First-principles data

According to PBE+D3, S-site I (IS) (site 2 of 6) in Sn$_2$S$_3$Se (P3m1, #156) (I doping level: 5.56%) (remark: doubtful) has a net magnetic moment of the simulation cell (spin only) of 0.000 μB and a highest spin magnetic moment among all atomic sites of 0.000 μB.
According to GGA-PBE, Hf-site vanadium in a sheet of HfSTe (doped with 14.3% vanadium, biaxially strained in-plane by +2%) (remark: doubtful: the moment doesn't fit the electron count, so bands are partly filled on this k-mesh) has a net magnetic moment of the simulation cell (spin only) of 2 μB and a highest spin magnetic moment among all atomic sites of 1.835 μB.
According to GGA-PBEsol, a neutral In vacancy (site 2 of 5) in In5PAs4 (Cm) (30-atom cell) (remark: doubtful: the moment doesn't fit the electron count, so bands are partly filled on this k-mesh) has a net magnetic moment of the simulation cell (spin only) of 0.825 μB and a highest spin magnetic moment among all atomic sites of 0.068 μB.
At the GGA-PBEsol level, Sc substituting for Ti in Ruddlesden-Popper Sr2TiO4 (I4/mmm) (1 in 5) (remark: doubtful: the moment doesn't fit the electron count, so bands are partly filled on this k-mesh) shows a net magnetic moment of the simulation cell (spin only) of 0.702 μB and a highest spin magnetic moment among all atomic sites of 0.091 μB.
At the DFT-LDA level, Cl-site Se (SeCl) in ZrNCl (R$\bar{3}$m, #166) (1 of 8 replaced) shows a net magnetic moment of the simulation cell (spin only) of 0.969 μB and a highest spin magnetic moment among all atomic sites of 0.502 μB.
According to vdW-DF, a neutral native N interstitial (N$_{i}$) in ZrHf$_2$N$_4$ (Pm, #6) (28-site supercell) has a net magnetic moment of the simulation cell (spin only) of 1 μB and a highest spin magnetic moment among all atomic sites of 0.422 μB.
At the DFT-LDA level, a neutral vacant N site (VN) (site 1 of 3) in GaAl$_5$N$_6$ (P31m, #157) (36-site supercell) (remark: doubtful: the moment doesn't fit the electron count, so bands are partly filled on this k-mesh) shows a net magnetic moment of the simulation cell (spin only) of 0.775 μB and a highest spin magnetic moment among all atomic sites of 0.256 μB.
At the DFT-LDA level, In-site Ti (TiIn) (site 3 of 3) in In$_5$AsSb$_4$ (I$\bar{4}$m2, #119) (Ti doping level: 10%) (remark: doubtful: the moment doesn't fit the electron count, so bands are partly filled on this k-mesh) shows a net magnetic moment of the simulation cell (spin only) of 0.556 μB and a highest spin magnetic moment among all atomic sites of 0.594 μB.